compound	space group	system	method	remark	result
Ca2Rh3Ni	#166	-	r²SCAN+rVV10	-	average DOS within approximately ±0.2 eV of the Fermi level 0.807 states/eV per atom
SnFe3Ge2	P6/mmm	-1% uniaxial strain along [11-20]	SevenNet-l3i5 (machine-learned potential)	-	strain energy 0.656 meV per atom; stress along the uniaxial loading direction (positive for tension) -1.415 GPa
NiSe6Br2	#2	-	rVV10	-	V/N 26.6 Å3/atom
ZnC4H4SeS3	P1	-	DFT-r2SCAN	-	V/N 17.3 Å3/atom
NaAlSnTeSe3	#1	at p = 2 GPa	DFT-r2SCAN	-	V/N 28.9 Å3/atom
CaMg6Y	#123	-	DFT (LDA)	-	average DOS within approximately ±0.2 eV of the Fermi level 0.789 states/eV per atom
L12 trinickel aluminide	-	ε_biax = +0.8% in the (001) plane	DFT-HSE06	without LO-TO splitting	highest optical phonon frequency at Γ 332 cm⁻¹
Sc3GaAlN5	I4mm	-	DFT-HSE06	-	calculated minimum direct band gap 1.414 eV
CoBi2O6	#162	uniaxially strained by +0.8% along [0001]	r²SCAN+rVV10	-	average DOS within approximately ±0.2 eV of the Fermi level 0.270 states/eV per atom; degree of spin polarisation around EF -93.79 %; maximum atom-resolved spin moment 2.706 μ_B; strain energy 0.247 meV per atom; stress along the uniaxial loading direction (positive for tension) 0.843 GPa
B3N2P	Imm2	-	DFT-r2SCAN	-	electron effective mass 0.33 m0
LaCoP	#109	ε_biax = +1.6% in the (001) plane	r²SCAN+SOC	-	average DOS within approximately ±0.2 eV of the Fermi level 1.051 states/eV per atom; strain energy 5.464 meV per atom; average of the two in-plane principal stresses (tension taken as positive) 2.718 GPa
Ru4Ni3PdP4	#215	-	DFT-PBEsol	-	bulk modulus K 242 GPa
YPd3Al2	#191	-	PET-OMat-S (machine-learned potential)	-	bulk modulus K 117 GPa
BaRuRhP2	#119	-	DFT-PBEsol	-	average DOS within approximately ±0.2 eV of the Fermi level 0.389 states/eV per atom; G_VRH 56.60 GPa; polycrystalline Young's modulus (Hill) 143.1 GPa; single-crystal elastic constant C11 226.1 GPa; single-crystal elastic constant C12 91.04 GPa; single-crystal elastic constant C13 53.14 GPa
potassium germyl	#11	-	PBEsol+D3(BJ)	-	orientationally averaged electronic relative permittivity εr,∞ 3.905; static refractive index n(0) averaged over directions 1.976
Ti2GeN	R-3m	-	WC	-	average DOS within approximately ±0.2 eV of the Fermi level 0.647 states/eV per atom; average band velocity magnitude at EF 3.948 10⁵ m/s